[r2SCAN] Ti2FeCo intermetallic (space group P4/mmm): bulk resistivity times mean free path along the axis where the product is largest = 12.1 ×10⁻¹⁶ Ω m², current spin polarization = 67 %
[r2SCAN] barium niobium oxide Ba5Nb5O14 (space group P2/m): bulk resistivity times mean free path along the axis where the product is largest = 69.0 ×10⁻¹⁶ Ω m², current spin polarization = 0.0 %
[r2SCAN] AcAg2 intermetallic (space group P6/mmm): bulk resistivity times mean free path along the axis where the product is largest = 22.1 ×10⁻¹⁶ Ω m²
[r2SCAN] Hf3Pt3Zn2 intermetallic (space group P63/mcm): bulk resistivity times mean free path along the axis where the product is largest = 17.6 ×10⁻¹⁶ Ω m²
[r2SCAN] Mg2Pt intermetallic (space group Pnma): bulk resistivity times mean free path along the axis where the product is largest = 14.4 ×10⁻¹⁶ Ω m²
[r2SCAN] Sc3RuZn8 intermetallic (space group P3m1): bulk resistivity times mean free path along the axis where the product is largest = 31.8 ×10⁻¹⁶ Ω m²
[r2SCAN+rVV10] barium platinum antimonide Ba3Pt2Sb3 (space group Cmcm): bulk resistivity times mean free path along the axis where the product is largest = 64.8 ×10⁻¹⁶ Ω m²
[r2SCAN] PuPd6Hg (space group P4/mmm): bulk resistivity times mean free path along the axis where the product is largest = 30.9 ×10⁻¹⁶ Ω m²